amorphous HfO2 with 6.7 OH per nm² after the reaction O-H* + MoCp2H2 → O-MoH(C5H5)2* + H2, reaction MoH(C5H5)2* + H2 → MoH2(C5H5)* + CpH, A = 1.19 nm² per cell by rev-vdW-DF2//r²SCAN+rVV10 (remark: not checked against measurements; one patch of a glass that a learned potential made; the reference surface relaxed to a lower form) -> reaction energy with the products still adsorbed, referenced to the separated reactants 0.41 eV, net reaction energy with reactants and products at infinite separation 1.35 eV, overall reaction energy, separated reactants to separated products (annealed surface) 0.87 eV, product desorption energy 0.94 eV